Calculated properties

monoclinic U$_{3}$N$_{5}$ in P2$_{1}$/c by r²SCAN => density ρ 11.33 g/cc, decomposition energy ΔE$_{d}$ (compound minus competing phases) 7 meV/atom, crystal binding energy relative to isolated atoms 6.70 eV atom⁻¹
tetragonal MnBeO$_{2}$ in P4$_{1}$2$_{1}$2 by r2SCAN+U => density ρ 4.07 g/cc, decomposition energy ΔE$_{d}$ (compound minus competing phases) 73 meV/atom
tetragonal V$_{2}$NbSi in P4$_{2}$/mmc by r²SCAN => density ρ 6.53 g/cc, decomposition energy ΔE$_{d}$ (compound minus competing phases) 146 meV/atom, crystal binding energy relative to isolated atoms 5.51 eV atom⁻¹, electronic density of states at the Fermi level N(E$_{F}$) 1.04 per eV per atom
cubic IrMgLiH$_{6}$ in F-43m by r²SCAN => density ρ 5.30 g/cc, decomposition energy ΔE$_{d}$ (compound minus competing phases) -31 meV/atom, crystal binding energy relative to isolated atoms 3.20 eV atom⁻¹
triclinic Cu$_{2}$PtP$_{2}$ in P-1 by r2SCAN+rVV10 => density ρ 9.08 g/cc, decomposition energy ΔE$_{d}$ (compound minus competing phases) 100 meV/atom, crystal binding energy relative to isolated atoms 4.67 eV atom⁻¹, electronic density of states at the Fermi level N(E$_{F}$) 0.19 per eV per atom
orthorhombic Bi$_{2}$AgSbO$_{6}$ in Pbcn by r2SCAN+rVV10 => density ρ 8.32 g/cc, decomposition energy ΔE$_{d}$ (compound minus competing phases) 5 meV/atom, crystal binding energy relative to isolated atoms 4.13 eV atom⁻¹
rhombohedral HfMn$_{2}$F$_{12}$ in R-3 by r2SCAN+U => density ρ 4.08 g/cc, decomposition energy ΔE$_{d}$ (compound minus competing phases) 59 meV/atom
monoclinic YSr$_{4}$CsAs$_{4}$ in P2/m by r²SCAN => density ρ 3.96 g/cc, decomposition energy ΔE$_{d}$ (compound minus competing phases) 102 meV/atom, crystal binding energy relative to isolated atoms 3.58 eV atom⁻¹
monoclinic NiBi$_{2}$SiS$_{6}$ in P2$_{1}$/c by r2SCAN+rVV10 => density ρ 4.90 g/cc, decomposition energy ΔE$_{d}$ (compound minus competing phases) 132 meV/atom, crystal binding energy relative to isolated atoms 3.76 eV atom⁻¹
orthorhombic ZrAl$_{2}$O$_{5}$ in Cmcm by r²SCAN => density ρ 4.91 g/cc, decomposition energy ΔE$_{d}$ (compound minus competing phases) 213 meV/atom, crystal binding energy relative to isolated atoms 6.64 eV atom⁻¹
triclinic Ta$_{2}$AgYTe$_{6}$ in P-1 by r2SCAN+rVV10 => density ρ 7.73 g/cc, decomposition energy ΔE$_{d}$ (compound minus competing phases) 39 meV/atom, electronic density of states at the Fermi level N(E$_{F}$) 0.33 per eV per atom
monoclinic Sn$_{3}$O$_{5}$Te in P2$_{1}$/m by r2SCAN+rVV10 => density ρ 6.62 g/cc, decomposition energy ΔE$_{d}$ (compound minus competing phases) 47 meV/atom, crystal binding energy relative to isolated atoms 4.63 eV atom⁻¹, electronic density of states at the Fermi level N(E$_{F}$) 0.06 per eV per atom
monoclinic HfAlBO$_{5}$ in C2/m by r²SCAN => density ρ 6.39 g/cc, decomposition energy ΔE$_{d}$ (compound minus competing phases) 63 meV/atom, crystal binding energy relative to isolated atoms 7.01 eV atom⁻¹
orthorhombic Al$_{2}$ZnSrS$_{5}$ in Pna2$_{1}$ by r²SCAN => density ρ 2.77 g/cc, crystal binding energy relative to isolated atoms 4.25 eV atom⁻¹
orthorhombic PtCu$_{2}$Si in Pnma by r²SCAN => density ρ 10.97 g/cc, decomposition energy ΔE$_{d}$ (compound minus competing phases) 98 meV/atom, crystal binding energy relative to isolated atoms 4.78 eV atom⁻¹, electronic density of states at the Fermi level N(E$_{F}$) 0.32 per eV per atom
tetragonal Ag$_{2}$Cr$_{5}$V$_{3}$ in P4mm by r²SCAN => density ρ 7.38 g/cc, decomposition energy ΔE$_{d}$ (compound minus competing phases) 129 meV/atom, crystal binding energy relative to isolated atoms 3.59 eV atom⁻¹, electronic density of states at the Fermi level N(E$_{F}$) 0.71 per eV per atom
Zn3Be3Se4S2 in Cm by r²SCAN => density ρ 4.45 g/cc, crystal binding energy relative to isolated atoms 3.60 eV atom⁻¹
rhombohedral MoCrO$_{3}$ in R3c by r²SCAN => density ρ 6.14 g/cc, decomposition energy ΔE$_{d}$ (compound minus competing phases) 130 meV/atom, crystal binding energy relative to isolated atoms 5.55 eV atom⁻¹
Sb2O5 in C2/c by r2SCAN+U => density ρ 6.65 g/cc; vs lab value: density = 6.7 g/cm³
LaNbSe4 in I-42m by r2SCAN+rVV10 => density ρ 5.10 g/cc, decomposition energy ΔE$_{d}$ (compound minus competing phases) 223 meV/atom, crystal binding energy relative to isolated atoms 4.94 eV atom⁻¹
triclinic Hg$_{2}$Cu$_{2}$O$_{5}$ in P1 by r2SCAN+rVV10 => density ρ 9.24 g/cc, decomposition energy ΔE$_{d}$ (compound minus competing phases) 36 meV/atom
orthorhombic PtZr$_{4}$Si$_{4}$ in Amm2 by r²SCAN => density ρ 7.19 g/cc, decomposition energy ΔE$_{d}$ (compound minus competing phases) 10 meV/atom, crystal binding energy relative to isolated atoms 6.29 eV atom⁻¹, electronic density of states at the Fermi level N(E$_{F}$) 0.52 per eV per atom
cubic AlCo$_{2}$Li in Fm-3m, treated as non-magnetic by r²SCAN => density ρ 5.77 g/cc, crystal binding energy relative to isolated atoms 3.59 eV atom⁻¹, electronic density of states at the Fermi level N(E$_{F}$) 1.239 per eV per atom
Rb2CuVO4 in P21/c by r²SCAN => density ρ 3.89 g/cc, decomposition energy ΔE$_{d}$ (compound minus competing phases) 50 meV/atom, crystal binding energy relative to isolated atoms 4.72 eV atom⁻¹
WNi3P4 in C2/m by r2SCAN+rVV10 => density ρ 7.83 g/cc, decomposition energy ΔE$_{d}$ (compound minus competing phases) 32 meV/atom, crystal binding energy relative to isolated atoms 5.14 eV atom⁻¹, electronic density of states at the Fermi level N(E$_{F}$) 0.33 per eV per atom
cubic Bi$_{4}$Zn$_{3}$Ba$_{3}$ in I-43d by r²SCAN => density ρ 7.69 g/cc, decomposition energy ΔE$_{d}$ (compound minus competing phases) 47 meV/atom, crystal binding energy relative to isolated atoms 2.64 eV atom⁻¹
triclinic Mo$_{3}$LaBa$_{3}$O$_{12}$ in P-1 by r2SCAN+U => density ρ 6.48 g/cc, decomposition energy ΔE$_{d}$ (compound minus competing phases) 24 meV/atom
tetragonal NbSnCoO$_{6}$ in P4$_{2}$nm by r2SCAN+U+rVV10 => density ρ 6.27 g/cc, decomposition energy ΔE$_{d}$ (compound minus competing phases) 74 meV/atom
monoclinic RuInNiLaO$_{6}$ in P2/c by r2SCAN+U => density ρ 7.07 g/cc, decomposition energy ΔE$_{d}$ (compound minus competing phases) 72 meV/atom
orthorhombic VTe$_{3}$ in Cmcm by r2SCAN+rVV10 => density ρ 7.14 g/cc, decomposition energy ΔE$_{d}$ (compound minus competing phases) 162 meV/atom, crystal binding energy relative to isolated atoms 3.36 eV atom⁻¹, electronic density of states at the Fermi level N(E$_{F}$) 0.38 per eV per atom
hexagonal Be$_{3}$Ni$_{2}$Co in P6$_{3}$/mmc by r²SCAN => density ρ 6.28 g/cc, crystal binding energy relative to isolated atoms 4.43 eV atom⁻¹, electronic density of states at the Fermi level N(E$_{F}$) 0.40 per eV per atom
orthorhombic Rh$_{2}$SbTe$_{6}$ in Pnnm by r2SCAN+rVV10 => density ρ 7.73 g/cc, decomposition energy ΔE$_{d}$ (compound minus competing phases) 55 meV/atom, crystal binding energy relative to isolated atoms 3.59 eV atom⁻¹, electronic density of states at the Fermi level N(E$_{F}$) 0.39 per eV per atom